neutral aqueous hydrolysis of Si(OH)F2-H at the Si–H bond, 3 additional explicit water molecules, pure water, associative mechanism by ωB97M-V/SMD//B3LYP-D4 (remark: this method missed its lab check) => gas-phase electronic contribution to ΔG‡ at 25 °C 77.1 kJ mol⁻¹, continuum solvation term of the activation Gibbs energy ΔG‡ at 25 °C -36.2 kJ mol⁻¹, ZPE correction to the activation free energy at 25 °C -2.5 kJ mol⁻¹, thermal enthalpy part of the Gibbs energy barrier at 25 °C -0.5 kJ mol⁻¹, entropy term (-TΔS) of the free energy barrier at 25 °C 39.5 kJ mol⁻¹
hydrolytic cleavage of the Si–N bond of SiF2-NH in the cyclic silicon nitride cluster SiF2NH(SiH2NH)2 by aqueous acid (H3O⁺), with 3 extra explicit water molecules and 1 M etchant, via an associative route by ωB97M-V/SMD//B3LYP-D4 (remark: this method missed its lab check; ωB97M-V's Si-N barriers are far below those from measured etch rates) => gas-phase electronic contribution to ΔG‡ at 25 °C -29.7 kJ mol⁻¹, continuum solvation term of the activation Gibbs energy ΔG‡ at 25 °C 11.2 kJ mol⁻¹, ZPE correction to the activation free energy at 25 °C 13.5 kJ mol⁻¹, thermal enthalpy part of the Gibbs energy barrier at 25 °C -7.7 kJ mol⁻¹, entropy term (-TΔS) of the free energy barrier at 25 °C 71.1 kJ mol⁻¹
Si-O bond-breaking reaction in wet etching of As-doped oxide (modeled as a Si(OH)3-OAs(OH)2 cluster) by aqueous OH⁻, with 3 extra explicit water molecules and 1 M etchant, via an associative route by ωB97M-V/SMD//B3LYP-D4 (remark: this method missed its lab check) => gas-phase electronic contribution to ΔG‡ at 25 °C 28.8 kJ mol⁻¹, continuum solvation term of the activation Gibbs energy ΔG‡ at 25 °C 12.0 kJ mol⁻¹, ZPE correction to the activation free energy at 25 °C -4.3 kJ mol⁻¹, thermal enthalpy part of the Gibbs energy barrier at 25 °C -3.5 kJ mol⁻¹, entropy term (-TΔS) of the free energy barrier at 25 °C 7.7 kJ mol⁻¹
Ge-H bond oxidation by aqueous HO2⁻ (SiGe cluster model GeH(SiH3)(OH)-H), 3 more waters included explicitly, 1 mol dm⁻³ etchant, oxidation proceeds stepwise by ωB97M-V/SMD//B3LYP-D4 (remark: this method missed its lab check; probably too high, as this functional overestimates saddles with a long O-O bond; ωB97M-V's barriers for Ge and SiGe are far above those from measured etch rates) => gas-phase electronic contribution to ΔG‡ at 25 °C -2.1 kJ mol⁻¹, continuum solvation term of the activation Gibbs energy ΔG‡ at 25 °C 64.4 kJ mol⁻¹, ZPE correction to the activation free energy at 25 °C 1.7 kJ mol⁻¹, thermal enthalpy part of the Gibbs energy barrier at 25 °C 1.5 kJ mol⁻¹, entropy term (-TΔS) of the free energy barrier at 25 °C 48.1 kJ mol⁻¹
aqueous cleavage of the Si-O bond of Si(CH=CH2)(OH)2-OSiH3 (a cluster model of a low-k film or a silane's monolayer) by acid hydrolysis with H3O⁺, with 3 extra explicit water molecules and 1 M etchant, via an associative route by ωB97M-V/SMD//B3LYP-D4 (remark: this method missed its lab check; a structure keeps a stray imaginary mode; probably too high, as the hydronium must stay beside the bond) => gas-phase electronic contribution to ΔG‡ at 25 °C -24.8 kJ mol⁻¹, continuum solvation term of the activation Gibbs energy ΔG‡ at 25 °C 48.8 kJ mol⁻¹, ZPE correction to the activation free energy at 25 °C 5.0 kJ mol⁻¹, thermal enthalpy part of the Gibbs energy barrier at 25 °C -5.0 kJ mol⁻¹, entropy term (-TΔS) of the free energy barrier at 25 °C 64.2 kJ mol⁻¹
Si–N bond cleavage by F⁻ in the silicon nitride cluster model Si(OH)3-NH2 in aqueous solution, no further explicit waters, etchant at 1 mol/L, associative path by ωB97M-V/SMD//B3LYP-D4 (remark: this method missed its lab check; with so few waters the separated reactants lie too high, so the etchant seems too reactive; ωB97M-V's Si-N barriers are far below those from measured etch rates) => gas-phase electronic contribution to ΔG‡ at 25 °C 125.9 kJ mol⁻¹, continuum solvation term of the activation Gibbs energy ΔG‡ at 25 °C -90.2 kJ mol⁻¹, ZPE correction to the activation free energy at 25 °C 13.6 kJ mol⁻¹, thermal enthalpy part of the Gibbs energy barrier at 25 °C -3.4 kJ mol⁻¹, entropy term (-TΔS) of the free energy barrier at 25 °C 7.4 kJ mol⁻¹
aqueous reaction of H3PO4 with B(OH)2-OSi(OH)3 (a model cluster for borosilicate glass) that breaks the B–O bond, with 3 extra explicit water molecules and 1 M etchant, via an associative route by ωB97M-V/SMD//B3LYP-D4 (remark: this method missed its lab check) => gas-phase electronic contribution to ΔG‡ at 25 °C -106.2 kJ mol⁻¹, continuum solvation term of the activation Gibbs energy ΔG‡ at 25 °C 94.1 kJ mol⁻¹, ZPE correction to the activation free energy at 25 °C 0.6 kJ mol⁻¹, thermal enthalpy part of the Gibbs energy barrier at 25 °C -5.3 kJ mol⁻¹, entropy term (-TΔS) of the free energy barrier at 25 °C 68.3 kJ mol⁻¹
Ge–H cleavage of GeH2(GeH3)-H by OH⁻ (germanium cluster model, aqueous), 1 M etchant, +3 explicit H2O, direct reaction, no adduct formed by ωB97M-V/SMD//B3LYP-D4 (remark: this method missed its lab check; rough, as its top isn't a saddle; ωB97M-V's barriers for Ge and SiGe are far above those from measured etch rates) => gas-phase electronic contribution to ΔG‡ at 25 °C 81.8 kJ mol⁻¹, continuum solvation term of the activation Gibbs energy ΔG‡ at 25 °C -10.8 kJ mol⁻¹, ZPE correction to the activation free energy at 25 °C 1.9 kJ mol⁻¹, thermal enthalpy part of the Gibbs energy barrier at 25 °C -0.4 kJ mol⁻¹, entropy term (-TΔS) of the free energy barrier at 25 °C 51.8 kJ mol⁻¹
aqueous cleavage of the Si-O bond of Si(OH)3-OSiH3 (a cluster model of SiO2) by water (helped by NH4⁺), with 3 extra explicit water molecules and 1 M etchant, via an associative route by ωB97M-V/SMD//B3LYP-D4 (remark: this method missed its lab check) => gas-phase electronic contribution to ΔG‡ at 25 °C 60.6 kJ mol⁻¹, continuum solvation term of the activation Gibbs energy ΔG‡ at 25 °C -54.4 kJ mol⁻¹, ZPE correction to the activation free energy at 25 °C 19.1 kJ mol⁻¹, thermal enthalpy part of the Gibbs energy barrier at 25 °C -7.6 kJ mol⁻¹, entropy term (-TΔS) of the free energy barrier at 25 °C 68.9 kJ mol⁻¹
SiON wet-etch step in which F⁻ cleaves the Si-N bond of the model cluster Si(NHSiH3)(OSiH3)(OH)-NHSiH3 in water, with 3 extra explicit water molecules and 1 M etchant, via an associative route by ωB97M-V/SMD//B3LYP-D4 (remark: this method missed its lab check; ωB97M-V's Si-N barriers are far below those from measured etch rates) => gas-phase electronic contribution to ΔG‡ at 25 °C -79.2 kJ mol⁻¹, continuum solvation term of the activation Gibbs energy ΔG‡ at 25 °C 67.0 kJ mol⁻¹, ZPE correction to the activation free energy at 25 °C 10.4 kJ mol⁻¹, thermal enthalpy part of the Gibbs energy barrier at 25 °C -9.0 kJ mol⁻¹, entropy term (-TΔS) of the free energy barrier at 25 °C 78.0 kJ mol⁻¹
the aqueous cleavage of the Ge-H bond of GeH(GeH3)(OH)-H (a cluster model of germanium) by HF2⁻, 3 further explicit waters, etchant at 1 mol/L, direct path with no adduct by ωB97M-V/SMD//B3LYP-D4 (remark: this method missed its lab check; ωB97M-V's barriers for Ge and SiGe are far above those from measured etch rates) => gas-phase electronic contribution to ΔG‡ at 25 °C 9.5 kJ mol⁻¹, continuum solvation term of the activation Gibbs energy ΔG‡ at 25 °C 51.0 kJ mol⁻¹, ZPE correction to the activation free energy at 25 °C 3.1 kJ mol⁻¹, thermal enthalpy part of the Gibbs energy barrier at 25 °C -0.1 kJ mol⁻¹, entropy term (-TΔS) of the free energy barrier at 25 °C 54.0 kJ mol⁻¹
aqueous cleavage of the Si-O bond of Si(C3H7)(OH)2-OSiH3 (a cluster model of a low-k film or a silane's monolayer) by HF with H3O⁺, associative route in 1 M pre-associated etchant with 3 extra explicit solvent waters by ωB97M-V/SMD//B3LYP-D4 (remark: this method missed its lab check) => gas-phase electronic contribution to ΔG‡ at 25 °C -64.4 kJ mol⁻¹, continuum solvation term of the activation Gibbs energy ΔG‡ at 25 °C 65.8 kJ mol⁻¹, ZPE correction to the activation free energy at 25 °C 8.7 kJ mol⁻¹, thermal enthalpy part of the Gibbs energy barrier at 25 °C -1.0 kJ mol⁻¹, entropy term (-TΔS) of the free energy barrier at 25 °C 58.7 kJ mol⁻¹
F⁻ attack on a GeH(SiH3)(OH)-SiH3 cluster representing SiGe with Ge–Si bond rupture in aqueous medium, 1 M etchant, +3 explicit H2O, direct reaction, no adduct formed by ωB97M-V/SMD//B3LYP-D4 (remark: this method missed its lab check; ωB97M-V's barriers for Ge and SiGe are far above those from measured etch rates) => gas-phase electronic contribution to ΔG‡ at 25 °C 12.9 kJ mol⁻¹, continuum solvation term of the activation Gibbs energy ΔG‡ at 25 °C 74.9 kJ mol⁻¹, ZPE correction to the activation free energy at 25 °C -6.4 kJ mol⁻¹, thermal enthalpy part of the Gibbs energy barrier at 25 °C -1.4 kJ mol⁻¹, entropy term (-TΔS) of the free energy barrier at 25 °C 56.7 kJ mol⁻¹
Si–N bond cleavage by F⁻ in the silicon nitride cluster model Si(NH2)(OH)2-N(SiH3)2 in aqueous solution, with 3 extra explicit water molecules and 1 M etchant, via an associative route by ωB97M-V/SMD//B3LYP-D4 (remark: this method missed its lab check; ωB97M-V's Si-N barriers are far below those from measured etch rates) => gas-phase electronic contribution to ΔG‡ at 25 °C -94.6 kJ mol⁻¹, continuum solvation term of the activation Gibbs energy ΔG‡ at 25 °C 91.2 kJ mol⁻¹, ZPE correction to the activation free energy at 25 °C 17.3 kJ mol⁻¹, thermal enthalpy part of the Gibbs energy barrier at 25 °C -7.6 kJ mol⁻¹, entropy term (-TΔS) of the free energy barrier at 25 °C 73.9 kJ mol⁻¹
HCl-mediated In–As bond scission in the InAs model cluster InCl2(H2O)-AsH2 in water, 3 more waters included explicitly, 1 mol dm⁻³ etchant with its components already associated, metal first takes up the new ligand by ωB97M-V/SMD//B3LYP-D4 (remark: this method missed its lab check; the metal has fewer neighbors than in many solids, so may react far more easily than its film; the metal may hold too few waters; ωB97M-V's barriers on metals are below measured ones) => gas-phase electronic contribution to ΔG‡ at 25 °C 70.8 kJ mol⁻¹, continuum solvation term of the activation Gibbs energy ΔG‡ at 25 °C -8.7 kJ mol⁻¹, ZPE correction to the activation free energy at 25 °C -12.9 kJ mol⁻¹, thermal enthalpy part of the Gibbs energy barrier at 25 °C -1.0 kJ mol⁻¹, entropy term (-TΔS) of the free energy barrier at 25 °C 2.8 kJ mol⁻¹
the aqueous cleavage of the Si-O bond of SiH(SiH3)2-OH (a cluster model of silicon) by HF, 3 further explicit waters, etchant at 1 mol/L, associative path by ωB97M-V/SMD//B3LYP-D4 (remark: this method missed its lab check) => gas-phase electronic contribution to ΔG‡ at 25 °C 44.5 kJ mol⁻¹, continuum solvation term of the activation Gibbs energy ΔG‡ at 25 °C -44.3 kJ mol⁻¹, ZPE correction to the activation free energy at 25 °C 8.4 kJ mol⁻¹, thermal enthalpy part of the Gibbs energy barrier at 25 °C -1.0 kJ mol⁻¹, entropy term (-TΔS) of the free energy barrier at 25 °C 51.7 kJ mol⁻¹
HF-mediated Si–N bond scission in the SiCN model cluster Si(CH3)(OH)2-NHSiH3 in water, with 3 extra explicit water molecules and 1 M etchant, via an associative route by ωB97M-V/SMD//B3LYP-D4 (remark: this method missed its lab check; ωB97M-V's Si-N barriers are far below those from measured etch rates) => gas-phase electronic contribution to ΔG‡ at 25 °C 35.1 kJ mol⁻¹, continuum solvation term of the activation Gibbs energy ΔG‡ at 25 °C -49.7 kJ mol⁻¹, ZPE correction to the activation free energy at 25 °C 13.9 kJ mol⁻¹, thermal enthalpy part of the Gibbs energy barrier at 25 °C 0.2 kJ mol⁻¹, entropy term (-TΔS) of the free energy barrier at 25 °C 49.7 kJ mol⁻¹
Cl⁻ attack on a WO2(OH)-OWO2OH cluster representing WO3 with W–O bond rupture in aqueous medium, 3 additional explicit water molecules, 1 M etchant, pathway in which the metal first binds the incoming group by ωB97M-V/SMD//B3LYP-D4 (remark: this method missed its lab check; the metal has fewer neighbors than in many solids, so may react far more easily than its film; the metal may hold too few waters; ωB97M-V's barriers on metals are below measured ones; forms with a further bridge, which can be much lower, were left out) => gas-phase electronic contribution to ΔG‡ at 25 °C 23.7 kJ mol⁻¹, continuum solvation term of the activation Gibbs energy ΔG‡ at 25 °C 27.4 kJ mol⁻¹, ZPE correction to the activation free energy at 25 °C -6.9 kJ mol⁻¹, thermal enthalpy part of the Gibbs energy barrier at 25 °C -1.0 kJ mol⁻¹, entropy term (-TΔS) of the free energy barrier at 25 °C 0.1 kJ mol⁻¹
H3PO4-mediated B–N bond scission in the SiBN model cluster B(OH)2-NHSiH3 in water, with 3 extra explicit water molecules and 1 M etchant, via an associative route by ωB97M-V/SMD//B3LYP-D4 (remark: this method missed its lab check) => gas-phase electronic contribution to ΔG‡ at 25 °C -89.2 kJ mol⁻¹, continuum solvation term of the activation Gibbs energy ΔG‡ at 25 °C 75.8 kJ mol⁻¹, ZPE correction to the activation free energy at 25 °C 10.8 kJ mol⁻¹, thermal enthalpy part of the Gibbs energy barrier at 25 °C -2.0 kJ mol⁻¹, entropy term (-TΔS) of the free energy barrier at 25 °C 56.4 kJ mol⁻¹
aqueous reaction of HF2⁻ with [Al(OH)3-OSi(OH)3]⁻ (a cluster representing a silicate of Al) that breaks the Al–O bond, 3 additional explicit water molecules, 1 M etchant, pathway in which the metal first binds the incoming group by ωB97M-V/SMD//B3LYP-D4 (remark: this method missed its lab check; continuum solvation is poor at so high a charge; the metal has fewer neighbors than in many solids, so may react far more easily than its film; the metal may hold too few waters; ωB97M-V's barriers on metals are below measured ones; forms with a further bridge, which can be much lower, were left out) => gas-phase electronic contribution to ΔG‡ at 25 °C 80.0 kJ mol⁻¹, continuum solvation term of the activation Gibbs energy ΔG‡ at 25 °C -26.4 kJ mol⁻¹, ZPE correction to the activation free energy at 25 °C -7.5 kJ mol⁻¹, thermal enthalpy part of the Gibbs energy barrier at 25 °C 1.1 kJ mol⁻¹, entropy term (-TΔS) of the free energy barrier at 25 °C -2.9 kJ mol⁻¹
aqueous cleavage of the Si-C bond of Si(OH)3-CH2OH (a cluster model of a low-k film, as made or after a plasma) by water, 3 additional explicit water molecules, pure water, associative mechanism by ωB97M-V/SMD//B3LYP-D4 (remark: this method missed its lab check) => gas-phase electronic contribution to ΔG‡ at 25 °C 98.1 kJ mol⁻¹, continuum solvation term of the activation Gibbs energy ΔG‡ at 25 °C 14.0 kJ mol⁻¹, ZPE correction to the activation free energy at 25 °C 8.9 kJ mol⁻¹, thermal enthalpy part of the Gibbs energy barrier at 25 °C -4.4 kJ mol⁻¹, entropy term (-TΔS) of the free energy barrier at 25 °C 52.5 kJ mol⁻¹
HF-mediated W–O bond scission in the WO3 model cluster WO2(OH)-OWO2OH in water, 3 additional explicit water molecules, 1 M etchant, pathway in which the metal first binds the incoming group by ωB97M-V/SMD//B3LYP-D4 (remark: this method missed its lab check; the metal has fewer neighbors than in many solids, so may react far more easily than its film; the metal may hold too few waters; ωB97M-V's barriers on metals are below measured ones; forms with a further bridge, which can be much lower, were left out) => gas-phase electronic contribution to ΔG‡ at 25 °C 45.5 kJ mol⁻¹, continuum solvation term of the activation Gibbs energy ΔG‡ at 25 °C 8.0 kJ mol⁻¹, ZPE correction to the activation free energy at 25 °C -6.0 kJ mol⁻¹, thermal enthalpy part of the Gibbs energy barrier at 25 °C -1.7 kJ mol⁻¹, entropy term (-TΔS) of the free energy barrier at 25 °C 0.7 kJ mol⁻¹
aqueous-phase scission of the gallium–phosphorus bond in Ga(OH)2(H2O)-PH2 (a molecular model for GaP) by the OH⁻ ion, 1 further explicit water, etchant at 1 mol/L, hydrolysis by ωB97M-V/SMD//B3LYP-D4 (remark: this method missed its lab check; the metal has fewer neighbors than in many solids, so may react far more easily than its film; the metal may hold too few waters; with so few waters the separated reactants lie too high, so the etchant seems too reactive; ωB97M-V's barriers on metals are below measured ones) => gas-phase electronic contribution to ΔG‡ at 25 °C 88.4 kJ mol⁻¹, continuum solvation term of the activation Gibbs energy ΔG‡ at 25 °C 8.8 kJ mol⁻¹, ZPE correction to the activation free energy at 25 °C -1.5 kJ mol⁻¹, thermal enthalpy part of the Gibbs energy barrier at 25 °C -2.6 kJ mol⁻¹, entropy term (-TΔS) of the free energy barrier at 25 °C 6.5 kJ mol⁻¹
HF-mediated Si–N bond breaking with H3O⁺ participation in the Si(NHSiH3)2(NH2)-NH2 cluster model of SiN_x in aqueous media, associative route in 1 M pre-associated etchant with 3 extra explicit solvent waters by ωB97M-V/SMD//B3LYP-D4 (remark: this method missed its lab check; rough, as its top isn't a saddle; ωB97M-V's Si-N barriers are far below those from measured etch rates) => gas-phase electronic contribution to ΔG‡ at 25 °C 41.8 kJ mol⁻¹, continuum solvation term of the activation Gibbs energy ΔG‡ at 25 °C 21.3 kJ mol⁻¹, ZPE correction to the activation free energy at 25 °C -16.9 kJ mol⁻¹, thermal enthalpy part of the Gibbs energy barrier at 25 °C 6.0 kJ mol⁻¹, entropy term (-TΔS) of the free energy barrier at 25 °C -14.5 kJ mol⁻¹